1. added nitrogen atom in amorphous WN, in one cell, at the highest saddle of the easiest endless path, with nearby atoms N 1.75, W 1.86, W 1.93 Å away, without zero-point energy: RPBE on rescaled r2SCAN geometries (remark: not checked against measurements; exchange with the host's own atoms wasn't searched, and may be easier; for H in metallic glasses such barriers are mostly above the measured ones; a learned potential made the glass) permeability activation energy E$_Φ$ per atom referenced to N$_2$(g) 2.39 eV, activation barrier for diffusion 2.43 eV
2. an extra H atom in amorphous MoN, in one cell, at the highest saddle of the easiest endless path, with nearby atoms Mo 1.70, Mo 1.76, Mo 1.78, N 1.92 Å away, without zero-point energy: PBEsol on rescaled r2SCAN geometries (remark: not checked against measurements; for H in metallic glasses such barriers are mostly above the measured ones; a learned potential made the glass) permeability activation energy E$_Φ$ per atom referenced to H$_2$(g) 1.06 eV, activation barrier for diffusion 1.45 eV
3. added chlorine atom in amorphous Ti$_{42}$Si$_8$N$_{50}$, ensemble average over cells, no zero-point contribution: RPBE on rescaled r2SCAN geometries (remark: not checked against measurements; the glass itself settled at a saddle, which makes this unsure; for H in metallic glasses such barriers are mostly above the measured ones; a learned potential made the glass) permeability activation energy E$_Φ$ per atom referenced to Cl$_2$(g) 2.25 eV
4. added hydrogen atom in amorphous Ti$_{35}$Si$_{22}$N$_{43}$, in one cell, at the highest saddle of the easiest endless path, with nearby atoms Si 1.63, Si 1.82, N 2.33 Å away, without zero-point energy: r²SCAN (remark: not checked against measurements; for H in metallic glasses such barriers are mostly above the measured ones; a learned potential made the glass) permeability activation energy E$_Φ$ per atom referenced to H$_2$(g) 1.21 eV, activation barrier for diffusion 1.52 eV
5. added nitrogen atom in amorphous WSi$_2$, in one cell, at the highest saddle of the easiest endless path, with nearby atoms Si 1.79, Si 1.85, Si 1.99, W 2.35 Å away, without zero-point energy: r²SCAN (remark: not checked against measurements; for H in metallic glasses such barriers are mostly above the measured ones; a learned potential made the glass) permeability activation energy E$_Φ$ per atom referenced to N$_2$(g) 1.28 eV, activation barrier for diffusion 1.91 eV
6. added nitrogen atom in amorphous W$_2$N, single-cell value without ZPE, topmost saddle of the optimal percolation path, neighbors W (1.91 Å), W (1.92 Å), W (2.00 Å): PBEsol on rescaled r2SCAN geometries (remark: not checked against measurements; the glass itself settled at a saddle, which makes this unsure; exchange with the host's own atoms wasn't searched, and may be easier; for H in metallic glasses such barriers are mostly above the measured ones; a learned potential made the glass) permeability activation energy E$_Φ$ per atom referenced to N$_2$(g) 1.70 eV
7. added oxygen atom in amorphous Ta$_{50}$C$_{25}$N$_{25}$, single-cell value without ZPE, topmost saddle of the optimal percolation path, neighbors Ta (1.92 Å), Ta (2.01 Å), Ta (2.09 Å): RPBE on rescaled r2SCAN geometries (remark: not checked against measurements; a saddle's energy may be too low, if the glass itself settled; for H in metallic glasses such barriers are mostly above the measured ones; a learned potential made the glass) per-atom activation energy of the permeation coefficient with spin-triplet O$_2$ gas as the reference -0.79 eV, activation barrier for diffusion 2.38 eV
8. added fluorine atom in amorphous Ru$_{50}$Ta$_{50}$, in one cell, at the highest saddle of the easiest endless path, with nearby atoms Ta 2.07, Ta 2.08, Ru 2.18 Å away, without zero-point energy: RPBE on rescaled r2SCAN geometries (remark: not checked against measurements; a saddle's energy may be too low, if the glass itself settled; for H in metallic glasses such barriers are mostly above the measured ones; a learned potential made the glass) permeability activation energy E$_Φ$ per atom referenced to F$_2$(g) -0.18 eV, activation barrier for diffusion 1.71 eV
9. added fluorine atom in amorphous Ta$_2$N, in one cell, at the highest saddle of the easiest endless path, with nearby atoms Ta 2.00, Ta 2.18, N 2.23, Ta 2.39, Ta 2.43 Å away, without zero-point energy: PBEsol on rescaled r2SCAN geometries (remark: not checked against measurements; for H in metallic glasses such barriers are mostly above the measured ones; a learned potential made the glass) permeability activation energy E$_Φ$ per atom referenced to F$_2$(g) -0.75 eV, activation barrier for diffusion 2.44 eV
10. added hydrogen atom in amorphous Pd$_{78}$Cu$_6$Si$_{16}$, ensemble average over cells, no zero-point contribution: PBEsol on rescaled r2SCAN geometries (remark: the same calculation in r2SCAN missed its lab check on diffusion barriers; for H in metallic glasses such barriers are mostly above the measured ones; a learned potential made the glass) permeability activation energy E$_Φ$ per atom referenced to H$_2$(g) -0.04 eV
11. added oxygen atom in amorphous W$_{36}$Si$_{14}$N$_{50}$, ensemble average over cells, no zero-point contribution: r²SCAN (remark: not checked against measurements; for H in metallic glasses such barriers are mostly above the measured ones; a learned potential made the glass) per-atom activation energy of the permeation coefficient with spin-triplet O$_2$ gas as the reference -0.47 eV, activation barrier for diffusion 3.76 eV
12. an extra C atom in amorphous Ta36Si14N50, mean over cells, without zero-point energy: PBEsol on rescaled r2SCAN geometries (remark: not checked against measurements; for H in metallic glasses such barriers are mostly above the measured ones; a learned potential made the glass) activation energy of permeation (per atom, from diamond) 2.96 eV
13. added oxygen atom in amorphous Ta$_4$N, in one cell, at the highest saddle of the easiest endless path, with nearby atoms Ta 2.02, Ta 2.06, Ta 2.17, N 2.32, Ta 2.40 Å away, without zero-point energy: PBEsol on rescaled r2SCAN geometries (remark: not checked against measurements; for H in metallic glasses such barriers are mostly above the measured ones; a learned potential made the glass) per-atom activation energy of the permeation coefficient with spin-triplet O$_2$ gas as the reference -2.37 eV, activation barrier for diffusion 1.92 eV
14. added oxygen atom in amorphous Ru$_{72}$B$_{28}$, in one cell, at the highest saddle of the easiest endless path, with nearby atoms Ru 1.94, Ru 1.95, Ru 2.00, Ru 2.46 Å away, without zero-point energy: RPBE on rescaled r2SCAN geometries (remark: not checked against measurements; for H in metallic glasses such barriers are mostly above the measured ones; a learned potential made the glass) per-atom activation energy of the permeation coefficient with spin-triplet O$_2$ gas as the reference 1.34 eV, activation barrier for diffusion 1.39 eV
15. added chlorine atom in amorphous Ta$_4$N$_5$, ensemble average over cells, no zero-point contribution: PBEsol on rescaled r2SCAN geometries (remark: not checked against measurements; an unconverged hop may be higher; leaves out a cell with no converged saddle; for H in metallic glasses such barriers are mostly above the measured ones; a learned potential made the glass) permeability activation energy E$_Φ$ per atom referenced to Cl$_2$(g) 2.56 eV
16. an extra O atom in amorphous Ta2N, in one cell, at the highest saddle of the easiest endless path, with nearby atoms Ta 1.92, Ta 1.97, Ta 2.03 Å away, without zero-point energy: RPBE on rescaled r2SCAN geometries (remark: not checked against measurements; for H in metallic glasses such barriers are mostly above the measured ones; a learned potential made the glass) per-atom activation energy of the permeation coefficient with spin-triplet O$_2$ gas as the reference -1.43 eV
17. an extra Cl atom in amorphous Ta36Si14N50, mean over cells, without zero-point energy: PBEsol on rescaled r2SCAN geometries (remark: not checked against measurements; leaves out a cell with no converged saddle; for H in metallic glasses such barriers are mostly above the measured ones; a learned potential made the glass) permeability activation energy E$_Φ$ per atom referenced to Cl$_2$(g) 3.57 eV
18. an extra H atom in amorphous Ta50N32O18, in one cell, at the highest saddle of the easiest endless path, with nearby atoms Ta 1.75, Ta 1.77, N 1.89 Å away, without zero-point energy: RPBE on rescaled r2SCAN geometries (remark: not checked against measurements; for H in metallic glasses such barriers are mostly above the measured ones; a learned potential made the glass) permeability activation energy E$_Φ$ per atom referenced to H$_2$(g) 0.69 eV, activation barrier for diffusion 1.12 eV
19. added hydrogen atom in amorphous WSi$_2$, in one cell, at the highest saddle of the easiest endless path, with nearby atoms Si 1.74, W 1.81, W 2.24 Å away, without zero-point energy: PBEsol on rescaled r2SCAN geometries (remark: not checked against measurements; for H in metallic glasses such barriers are mostly above the measured ones; a learned potential made the glass) permeability activation energy E$_Φ$ per atom referenced to H$_2$(g) 0.87 eV, activation barrier for diffusion 1.01 eV
20. added oxygen atom in amorphous Ti$_{42}$Si$_8$N$_{50}$, in one cell, at the highest saddle of the easiest endless path, with nearby atoms Ti 1.88, Ti 2.02, Si 2.25 Å away, without zero-point energy: RPBE on rescaled r2SCAN geometries (remark: not checked against measurements; for H in metallic glasses such barriers are mostly above the measured ones; a learned potential made the glass) per-atom activation energy of the permeation coefficient with spin-triplet O$_2$ gas as the reference -1.39 eV, activation barrier for diffusion 2.76 eV
21. added fluorine atom in amorphous TiN, in one cell, at the highest saddle of the easiest endless path, with nearby atoms Ti 2.03, Ti 2.03, Ti 2.09, N 2.23 Å away, without zero-point energy: PBEsol on rescaled r2SCAN geometries (remark: not checked against measurements; for H in metallic glasses such barriers are mostly above the measured ones; a learned potential made the glass) permeability activation energy E$_Φ$ per atom referenced to F$_2$(g) -1.53 eV, activation barrier for diffusion 2.24 eV
22. added hydrogen atom in amorphous Ti$_{60}$Ni$_{40}$, in one cell, at the highest saddle of the easiest endless path, with nearby atoms Ni 1.62, Ti 1.91, Ti 1.95, Ti 2.05 Å away, without zero-point energy: r²SCAN (remark: this method missed its lab check on diffusion barriers; for H in metallic glasses such barriers are mostly above the measured ones; a learned potential made the glass) permeability activation energy E$_Φ$ per atom referenced to H$_2$(g) -0.23 eV, activation barrier for diffusion 0.60 eV
23. added hydrogen atom in amorphous TaN, single-cell value without ZPE, topmost saddle of the optimal percolation path, neighbors Ta (1.82 Å), Ta (1.83 Å), Ta (1.85 Å): RPBE on rescaled r2SCAN geometries (remark: not checked against measurements; for H in metallic glasses such barriers are mostly above the measured ones; a learned potential made the glass) permeability activation energy E$_Φ$ per atom referenced to H$_2$(g) 0.80 eV, activation barrier for diffusion 0.89 eV
24. an extra N atom in amorphous Ta36Si14N50, in one cell, at the highest saddle of the easiest endless path, with nearby atoms Ta 1.89, Ta 1.99, Ta 2.23 Å away, without zero-point energy: RPBE on rescaled r2SCAN geometries (remark: not checked against measurements; a saddle's energy may be too low, if the glass itself settled; exchange with the host's own atoms wasn't searched, and may be easier; for H in metallic glasses such barriers are mostly above the measured ones; a learned potential made the glass) permeability activation energy E$_Φ$ per atom referenced to N$_2$(g) 1.69 eV
25. added oxygen atom in amorphous Ti$_{37}$Al$_{27}$C$_{36}$, in one cell, at the highest saddle of the easiest endless path, with nearby atoms Al 1.80, Al 1.87, Ti 1.96, Ti 2.46 Å away, without zero-point energy: r²SCAN (remark: not checked against measurements; for H in metallic glasses such barriers are mostly above the measured ones; a learned potential made the glass) per-atom activation energy of the permeation coefficient with spin-triplet O$_2$ gas as the reference -3.36 eV
26. added fluorine atom in amorphous Ti$_{42}$Si$_8$N$_{50}$, ensemble average over cells, no zero-point contribution: PBEsol on rescaled r2SCAN geometries (remark: not checked against measurements; for H in metallic glasses such barriers are mostly above the measured ones; a learned potential made the glass) permeability activation energy E$_Φ$ per atom referenced to F$_2$(g) -1.83 eV
27. added carbon atom in amorphous Ti$_{42}$Si$_8$N$_{50}$, ensemble average over cells, no zero-point contribution: r²SCAN (remark: not checked against measurements; the glass itself settled at a saddle, which makes this unsure; for H in metallic glasses such barriers are mostly above the measured ones; a learned potential made the glass) activation energy of permeation (per atom, from diamond) 2.92 eV
28. an extra F atom in amorphous TiSi, in one cell, at the highest saddle of the easiest endless path, with nearby atoms Si 1.93, Ti 2.13, Ti 2.37, Ti 2.54 Å away, without zero-point energy: RPBE on rescaled r2SCAN geometries (remark: not checked against measurements; for H in metallic glasses such barriers are mostly above the measured ones; a learned potential made the glass) permeability activation energy E$_Φ$ per atom referenced to F$_2$(g) -0.92 eV
29. added hydrogen atom in amorphous Ta$_2$N, single-cell value without ZPE, topmost saddle of the optimal percolation path, neighbors Ta (1.82 Å), Ta (1.83 Å), Ta (1.87 Å): r²SCAN (remark: not checked against measurements; for H in metallic glasses such barriers are mostly above the measured ones; a learned potential made the glass) permeability activation energy E$_Φ$ per atom referenced to H$_2$(g) 0.26 eV, activation barrier for diffusion 0.97 eV
30. added boron atom in amorphous MoN, in one cell, at the highest saddle of the easiest endless path, with nearby atoms N 1.97, Mo 2.02, Mo 2.04, Mo 2.25, Mo 2.25, Mo 2.55 Å away, without zero-point energy: RPBE on rescaled r2SCAN geometries (remark: not checked against measurements; for H in metallic glasses such barriers are mostly above the measured ones; a learned potential made the glass) activation energy of permeation (per atom, from α-rhombohedral B) 2.32 eV, activation barrier for diffusion 3.16 eV
31. added oxygen atom in amorphous Ti$_{35}$Al$_{15}$N$_{50}$, ensemble average over cells, no zero-point contribution: RPBE on rescaled r2SCAN geometries (remark: not checked against measurements; the glass itself settled at a saddle, which makes this unsure; leaves out a cell with no converged saddle; for H in metallic glasses such barriers are mostly above the measured ones; a learned potential made the glass) per-atom activation energy of the permeation coefficient with spin-triplet O$_2$ gas as the reference -1.37 eV
32. added hydrogen atom in amorphous Ti$_{42}$Si$_8$N$_{50}$, in one cell, at the highest saddle of the easiest endless path, with nearby atoms N 1.24, Ti 1.89, Ti 1.91, Ti 1.95 Å away, without zero-point energy: RPBE on rescaled r2SCAN geometries (remark: not checked against measurements; for H in metallic glasses such barriers are mostly above the measured ones; a learned potential made the glass) permeability activation energy E$_Φ$ per atom referenced to H$_2$(g) 1.47 eV, activation barrier for diffusion 1.56 eV